Simulation summary

When Na5CoSO2 (P4/mmm) (ε_biax = -1% in the (001) plane) is calculated with MACE-MPA-0 (machine-learned potential) (remark: without LO-TO splitting), the maximum zone-center phonon frequency (no LO-TO splitting) is 650 cm⁻¹.
When Mg2Pd (P6222) is calculated with PET-OMat-S (machine-learned potential), the GH is 24.88 GPa, the polycrystalline Young's modulus (Hill) is 66.23 GPa, the single-crystal elastic constant C11 is 110.1 GPa, the single-crystal elastic constant C12 is 47.24 GPa, the single-crystal elastic constant C13 is 39.45 GPa and the single-crystal elastic constant C33 is 114.7 GPa.
When 1T-NbSe2 (P-3m1) is calculated with PBE+D3(BJ), the density of states within about 0.2 eV of the Fermi energy is 0.544 states/eV per atom and the average vF is 5.145 10⁵ m/s.
When Hf3ZrO8 (P-4m2) (-1.6% biaxial strain in the (100) plane) is calculated with BLYP, the calculated band gap Eg is 4.31 eV.
In the lab, unstrained BaTiO3 (Pm-3m) shows a band gap of 3.41 eV (thermal gap from high-temperature equilibrium conductivity (above 600 C), conductivity minimum vs PO2). We ran r2SCAN on cubic BaTiO3 (Pm-3m) (-0.5% uniaxial strain along [110]) and found that its calculated direct gap Eg,dir is 2.253 eV.
When δ′-LiAl3 is calculated with PET-MAD-S 1.6 (machine-learned potential), the softest optical mode frequency at q = 0 (negative if unstable) is 203.8 cm⁻¹.
We ran PBEsol on SrAl4 (I4/mmm) (remark: without LO-TO splitting) and found that its maximum zone-center phonon frequency (no LO-TO splitting) is 372 cm⁻¹.
We ran HSE06@PBE on Zn3S2Se (C222) (under uniaxial strain of -2.4% in the [010] direction) and found that its calculated band gap Eg is 2.01 eV.
We ran PBE on ScTiTaO6 (P42nm) (on the lattice of AlTiTaO6) and found that its hole effective mass (harmonic mean over directions) is 2.160 m_0.
We ran PBE on LuPt2Ni2In4 (P6_3/mmc) and found that its magnetic moment per atom is 0.00 μB per atom.
When SnGe (F-43m) is calculated with revPBE (remark: doubtful: it includes the strain energy of another functional's geometry), the total energy per atom referenced to the wurtzite (B4) structure is -16.68 meV atom⁻¹.
When Ba3Ti2SnO9 (Cmm2) is calculated with r2SCAN, the calculated direct gap Eg,dir is 2.888 eV.
In the lab, WSe2 (P63/mmc) at ambient pressure shows a = 3.3 Å. In the lab, WSe2 (hexagonal, P63/mmc) at ambient pressure shows a density of 9 g/cm³. When 2H-WSe2 (P = 2 GPa) is calculated with rev-vdW-DF2, the a-axis lattice constant is 3.280 Å, the length of lattice vector c is 12.75 Å, the density is 9.550 g cm⁻³, the mean nearest-neighbour distance is 2.536 Å, the shortest Se–neighbor distance in the first coordination shell is 2.536 Å and the maximum distance from Se to its first-shell neighbors is 2.536 Å.
We ran SevenNet-l3i5 (machine-learned potential) on HgZnSeTe (R3m) (remark: without LO-TO splitting) and found that its maximum zone-center phonon frequency (no LO-TO splitting) is 161 cm⁻¹.
When Ta2O5 (phase not stated) is measured, the band gap is 4.0 eV. We ran AM05 on Ta2O5 (I4/mmm) and found that its calculated band gap Eg is 1.62 eV.
We ran PBE0@PBE on Si2N2O (Cmc2_1) (under uniaxial strain of +1% in the [100] direction) and found that its calculated direct gap Eg,dir is 7.265 eV.